* SnY4SbTe2 in P2/m, #10: r²SCAN+rVV10 4d-projected local density of states at the Fermi level per eV per yttrium atom 0.40, 5s-projected local density of states at the Fermi level per eV per tin atom 0.002, 5p-projected local density of states at the Fermi level per eV per tin atom 0.098, 5s-projected local density of states at the Fermi level per eV per antimony atom 0.002, 5p-projected local density of states at the Fermi level per eV per antimony atom 0.064, 5s-projected local density of states at the Fermi level per eV per tellurium atom 0.002